According to r²SCAN+rVV10, the etch step SOCl2(g) → Cl (on 2 La) + SOCl (on 1 La and 1 O), with the surface's La-O formed (SOCl2 breaking its S-Cl bond) on clean hexagonal La2O3(0001) (1.20 nm² cell) (remark: the saddle covers only a later part of the step) has a scissile Cl–S bond length in the transition structure of 2.50 Å.